r²SCAN + T-matrix and Boltzmann transport predicts that interstitial Cr in wurtzite AlN (P63mc) (charge +3, 3 unpaired electrons, no free-carrier scattering, 1e20 defects/cm³, 300 K, relaxation-time approximation) (remark: this method missed its lab check on dopants that give free carriers; the defect's scattering is probably a little low; leaves out scattering by the defect's spin or reorientation) has a cut-off frequency below which phonon modes account for 50% of the lattice heat conduction of 3.0 THz and a mean free path below which phonons carry 50% of the heat of 690 nm.
r²SCAN+rVV10 gives the (100) surface of body-centred tetragonal (P42/mnm) ZnO (clean surface, most stable termination considered) (remark: not checked against measurements) a γ of 0.92 J/m².
r²SCAN molecular dynamics gives one impact of a neutral 25 eV Xe atom on bare (110) face of W (normal incidence, impact line 0.87 Å from a top W atom and 0.84 Å from another W atom 2.1 Å below the top, slab at 0 K, at peak force on the projectile) (remark: one trajectory, not a mean) a total force on the impinging particle of 45.6 eV/Å, a separation between the projectile and its nearest W neighbour of 1.88 Å, a vertical distance of the projectile below the host's top atom (negative above it) of -1.51 Å and a projectile kinetic energy of 8.27 eV.
r2SCAN predicts that cubic BN (F-43m) with Ge/(Ge+B) = 6.25% (5.3×10²¹ cm⁻³) (neutral dopants on a regular lattice, r2SCAN cell of the dopant-free crystal, SOC off) (remark: the same calculation in HSE06 missed its lab check; the Fermi level is uncertain) has a Fermi level relative to the valence band maximum of 5.854 eV.
r²SCAN on r²SCAN+rVV10 geometries predicts that a C atom (bonded to 3 H and S) of intact adsorbed MeSH on pristine (101) facet of anatase TiO<sub>2</sub> (θ = 0.86 nm⁻²) has an initial-state Bader charge of C (no core hole) of -0.13 e, a Bader charge on C in the core-hole state, including the charge of the hole of -1.14 e and an increase in the adsorbate's Bader electron population with the core hole (an overestimate of the charge transfer) of 0.13.
r²SCAN+rVV10 predicts that the etch step (*Ge)2(*GeBr)GeBr + Cl(g) → (*Ge)2GeBrCl + *GeBr• (Cl• breaking the Ge-Ge dimer bond) on (2×1)-reconstructed Ge(100) carrying one Br on every dimer atom (in-plane supercell area: 1.28 nm2) has a Ge-Cl separation at the saddle point (bond formed in the reaction) of 2.21 Å, a Ge···Ge separation in the transition state, a bond that is broken of 2.81 Å and a lower bound on the magnitude of the transition-state imaginary frequency of 46 cm^-1.
G0W0@ωB97X-D3(BJ)//ωB97X-D3(BJ) predicts that gaseous Ir(iPr-amd) (name: (N,N'-diisopropylacetamidinato)iridium) (remark: not checked against measurements) has a negative of the energy of occupied level 13 relative to vacuum, counted from the highest, degenerate levels grouped of 14.3 eV, a negative of the energy of occupied level 14 relative to vacuum, counted from the highest, degenerate levels grouped of 14.7 eV, a negative of the energy of occupied level 15 relative to vacuum, counted from the highest, degenerate levels grouped of 15.2 eV, a negative of the energy of occupied level 16 relative to vacuum, counted from the highest, degenerate levels grouped of 16.3 eV, a negative of the energy of occupied level 17 relative to vacuum, counted from the highest, degenerate levels grouped of 16.8 eV and a negative of the energy of occupied level 18 relative to vacuum, counted from the highest, degenerate levels grouped of 17.6 eV.
HSE06 on r²SCAN geometries predicts that AlSb (F-43m) with Se on 6.25% of the Sb sites (1.1×10²¹ cm⁻³) (periodic array of neutral dopants, at the undoped r2SCAN+rVV10 lattice, no spin-orbit coupling) (remark: not checked against measurements; its carriers are neither clearly free nor bound) has a change in VBM energy due to doping, with the host atom cores as reference of -0.104 eV, a spectral weight retained by the valence band edge of 93 % and a VBM weight on Se of 1.5 %.